Simulation summary

- trigonal Zn2La3Ge (P-3m1): r²SCAN avg. Bader charge (La) 1.23 e, avg. Bader charge (Zn) -0.98 e, avg. Bader charge (Ge) -1.73 e
- ZrFe5Ga7 (Imm2): r²SCAN avg. Bader charge (Zr) 1.50 e, avg. Bader charge (Fe) -0.08 e, avg. Bader charge (Ga) -0.16 e
- monoclinic ordered CdI0.5Br1.5 (C2/m): r2SCAN+rVV10 avg. Bader charge (Cd) 1.03 e, avg. Bader charge (I) -0.41 e, avg. Bader charge (Br) -0.55 e
- tetragonal ZnVTi2C (P4/mmm): r²SCAN avg. Bader charge (Ti) 1.37 e, avg. Bader charge (V) 0.88 e, avg. Bader charge (Zn) -1.30 e, avg. Bader charge (C) -2.30 e